Simulation summary

Q: What does r2SCAN+rVV10 give for the reaction Si-CH3 + HBr → Si-Br + CH4 of one molecule with one Si-CH3 bond in organosilicate glass (SiCOH) with one methyl group to three Si (modelled as Si30C10O55H30) (at one 1.84 Å bond picked for a low transition state, with the attacked Si bonded to 3 O and 1 C, and the leaving C to 3 H and 1 Si at angles of 111°, 111° and 111° to the bond, with the molecule beside it, before it reacts) (remark: the glass is a bond-switching model)?
A: The distance between the attacked Si and the leaving C is 1.83 Å, the distance between the attacked Si and the Br of the molecule is 4.15 Å, the Br–H distance (Br from the molecule, H the transferred atom) is 1.45 Å and the internuclear distance r from the migrating H to the leaving-group C is 3.95 Å.